Computed values

Crystal	Space group	Case	Theory	Result
Co2AgCu	R-3m	spins up-up-down-down	DFT-r2SCAN	magnetic moment per atom 0.00 Bohr magnetons per atom
TaPd6Sb	P4/mmm	-	DFT-PBEsol	elastic constant C33 257.7 GPa; elastic constant C44 60.84 GPa; polycrystalline Poisson's ratio ν (Hill average) 0.346; speed of sound (longitudinal, polycrystalline) 4.730 km/s; polycrystalline transverse sound velocity 2.294 km/s; Debye temperature from elastic wave velocities 308.1 K